Calculations on the gas-phase ligand exchange MoO2Cl2 + Al(N(CH3)2)3 → MoO2(N(CH3)2)Cl + Al(N(CH3)2)2Cl with PBE0-D3(BJ)//ωB97X-D3(BJ) (remark: not checked against measurements) yield a heat of reaction ΔH at 298 K of -75.4 kJ mol⁻¹. With r2SCAN-D4//PBE0-D3(BJ), we obtain for the gas-phase reaction cyclo[CH(CH3)CH2CH2CH2CH2CH2] → cyclo[CH(CH3)CH2CH2CHCHCH2] + H2 (remark: not checked against measurements) a ΔH$_{rxn}$ at 298 K of 121.5 kJ mol⁻¹. Calculations on the gas-phase reaction SiH3(NEt2) → SiH3(NHEt) + C2H4 with r2SCAN-D4//PBE0-D3(BJ) (remark: not checked against measurements) yield a heat of reaction at 298 K (ΔH, negative if exothermic) of 75.8 kJ mol⁻¹. Calculations on the gas-phase reaction Ag(NEt2) → AgH + EtN=CHMe with PBE0-D3(BJ) (remark: not checked against measurements) yield a heat of reaction at 298 K (ΔH, negative if exothermic) of 35.9 kJ mol⁻¹ and a ΔrS(298 K, 1 bar) of 155 J/(mol K). Calculations on the gas-phase reaction B(NEtMe)3 + H2S → B(NEtMe)2(SH) + HNEtMe with ωB97M(2)//PBE0-D3(BJ) (remark: not checked against measurements) yield a heat of reaction at 298 K (ΔH, negative if exothermic) of 19.6 kJ mol⁻¹. Calculations on the gas-phase oxidative addition of SiH4 to PtCl2(CO) to form PtH(SiH3)Cl2(CO) with r2SCAN-D4//ωB97X-D3(BJ) (remark: the same calculation in ωB97M-V missed its lab check on transition metals' reaction enthalpies; a species has a lower, rearranged form; the bond is only partly broken in the product) yield a heat of reaction ΔH at 298 K of -129.4 kJ mol⁻¹. Calculations on the gas-phase reaction SnH3(NEtMe) → SnH3(NHMe) + C2H4 with ωB97M(2)//PBE0-D3(BJ) (remark: not checked against measurements) yield a heat of reaction at 298 K (ΔH, negative if exothermic) of 80.6 kJ mol⁻¹. Calculations on the gas-phase conversion of Hf(CH$_3$O)$_4$ to Hf(CH$_3$O)$_3$(SiH$_3$) via silylation by SiH$_4$ with release of CH$_3$OH with ωB97M-V//ωB97X-D3(BJ) (remark: not checked against measurements) yield a heat of reaction ΔH at 298 K of 159.8 kJ mol⁻¹, a Gibbs free energy of reaction at 100 °C and 1 bar of 146.4 kJ mol⁻¹, a Gibbs free energy of reaction at 200 °C and 1 bar of 141.8 kJ mol⁻¹, a Gibbs free energy of reaction at 300 °C and 1 bar of 137.0 kJ mol⁻¹ and a Gibbs free energy of reaction at 400 °C and 1 bar of 132.0 kJ mol⁻¹.